DFT results

| Compound | Space group | System | Functional | Remark | Result |
|---|---|---|---|---|---|
| low-cristobalite SiO2(101) carrying 4.9 non-geminal silanols per nm², with 2.5 HF per nm² added | - | one impact of a neutral 50 eV Ar atom, target at 0 K, bombarded at normal incidence, line of incidence 1.30 Å from O (1.1 Å below the surface) and 0.26 Å from Si (2.1 Å below), depth zero at the highest host atom, negative on the vacuum side | r²SCAN molecular dynamics | one trajectory, not a mean | Ek(slab) after 302.3 fs 7.84 eV; Ek(slab) after 464.2 fs 5.20 eV |
| Al3Nb | I4/mmm | interstitial N next to a vacancy of Al, vacancy on the 4d Al site, D022 structure | DFT (r2SCAN) | not checked against measurements | formation energy above that of the most favorable N site, at the Al-rich extreme where the formation energy of a native defect falls to zero 3.15 eV; formation energy above that of the most favorable N site, at the Nb-rich extreme where the formation energy of a native defect falls to zero 0.74 eV; relative formation energy of N (most stable site = 0) at chemical potentials midway between the two limits 1.29 eV |
| initially clean Al(100) after adsorption of 3.1 Br atoms per nm² | - | removal of one surface atom as AlBr(g), 1.27 nm^2 surface supercell | RPBE//r²SCAN+rVV10 | not checked against measurements; a rebuilt layer, which a real surface needn't reach; an upper bound | energy required for removal at the least strongly held site found, any ligands being taken from the surface 1.58 eV |
| amorphous indium gallium zinc oxide with an atomic ratio of In:Ga:Zn = 3:1:1 | - | Zn atom (bonded to 4 O; to 5 O without the defect; 3.49 Å from the defect) at interstitial H (charge +1; as a hydroxyl; nearest metals In at 2.4 Å, Zn at 2.5 Å, Zn at 2.6 Å, In at 2.6 Å and In at 2.6 Å) | DFT (r2SCAN) | such values missed their lab check; a learned potential made the glass | ⁶⁷Zn quadrupole coupling C_Q (eQV_zz/h) 18.1 MHz; asymmetry ηQ of the quadrupole coupling tensor 0.60 |